Computed values

* α-cristobalite SiO2 (101) with silanol number αOH = 4.9 nm⁻² (single silanols), N atom (in a molecule with no bond to the surface; bonded to N and C; accepting an H bond from O) of intact adsorbed benzotriazole, 0.61 nm⁻² coverage: r²SCAN ΔSCF on r²SCAN+rVV10 geometries (remark: its lab check passed, but had no case like this) nitrogen 1s ionisation energy referred to the adsorbate-free surface's vacuum level after calibration against a single measured line 405.48 eV
* NH2/NH-terminated β-Si3N4(0001) with 6.0 NH2 nm⁻² and 6.0 NH nm⁻², surface N atom (bonded to 2 H and Si, and to Zr of the adsorbate; donating an H bond to N; 0.1 Å above the adsorbate-free surface's top heavy atom; one of 3 alike) beside the adsorbed product of the step N-ZrCl3* + NH3 → N-ZrCl2(NH2)* + HCl (earlier: ZrCl4 binds at N-H and loses Cl as HCl), 0.67 nm⁻² coverage: r²SCAN ΔSCF on r²SCAN+rVV10 geometries (remark: its lab check passed, but had no case like this; the product may have lower forms) nitrogen 1s ionisation energy referred to the adsorbate-free surface's vacuum level after calibration against a single measured line 402.17 eV, EB(N 1s) − EB(substrate N 1s) 1.75 eV, N 1s XPS shift due to initial-state effects, measured from the substrate's own peak 1.10 eV, final-state component of the N 1s CLS (referenced to the substrate line) 0.65 eV